Crystal & Space group & Case & Method & Remark & Result \\
\hline
MgZnSi2O6 & #23 & - & LDA & - & directionally averaged hole effective mass (harmonic mean) 2.721 m₀ \\
SiSO & #24 & - & GGA-PBEsol & - & G_Hill 25.56 GPa; modulus of elasticity (Hill average) 59.96 GPa; maximum zone-centre vibrational frequency of the computational cell 955.2 cm-1; Poisson's ratio from the Hill-averaged bulk and shear moduli 0.173; isotropic aggregate VP 5.295 km s⁻¹; transverse elastic wave velocity in the polycrystal 3.330 km s⁻¹ \\
In2SnI4 & #12 & - & GGA-PBEsol & - & static dielectric constant ε0 20.8 \\
MnPb4 & #229 & - & HSE & - & elastic stiffness c44 14.05 GPa; largest atomic spin magnetic moment 4.361 μB; Poisson's ratio from the Hill-averaged bulk and shear moduli 0.306; isotropic aggregate VP 2.579 km s⁻¹; transverse elastic wave velocity in the polycrystal 1.364 km s⁻¹; Debye temperature ΘD from the average sound velocity 145.3 K \\
SrMgSi & #216 & - & r²SCAN & - & directionally averaged lattice thermal conductivity κL at 300 K 3.809 W/(m K); mean phonon thermal conductivity κph at 300 K, excluding phonon-isotope scattering 3.839 W/(m K) \\
PtGe2 & #58 & - & BEEF-vdW & - & N(E) within ~0.2 eV of EF 0.408 states/eV per atom \\
BaSrB2S5 & #1 & - & r²SCAN & doubtful & directionally averaged hole effective mass (harmonic mean) 1.168 m₀ \\
Cu2AgB & #160 & on the lattice of Pd2AgB & r²SCAN & - & average nearest-neighbor distance ⟨dNN⟩ 2.294 Å; mean distance between the copper site and the 3 closest atoms 2.092 Å \\
Zr2AuZn & #139 & - & LDA & - & V/N 17.7 Å3/atom \\
Hf2Pt2S2Te5Se & #8 & - & r²SCAN & - & V/N 26.6 Å3/atom \\
KLiCdTe2 & P3m1 & - & GGA-PBEsol & without LO-TO splitting & highest-frequency Γ mode without LO–TO splitting 294 cm-1 \\
Pt2Cu5Ni & #139 & +2% biaxial strain in the (100) plane, other dimensions held & r²SCAN & - & average in-plane stress (tensile positive) 7.902 GPa \\
Mo2TiSi3 & Amm2 & +1.5% uniaxial strain along [010], other dimensions held & MS-PBEl & - & computed bandgap energy 0.00 eV \\
AgCo2Al3 & #123 & - & GGA-PBEsol & - & min. optical phonon freq. at Γ (imag. as negative) 76.58 cm-1 \\
TiNbNi2Zn2 & #164 & at 5 GPa & GGA-PBEsol & - & N(E) within ~0.2 eV of EF 0.409 states/eV per atom \\
CsHS & #160 & - & r²SCAN & - & mean high-frequency relative permittivity 2.691; mean long-wavelength refractive index 1.641; refractive index difference ne − no -0.081 \\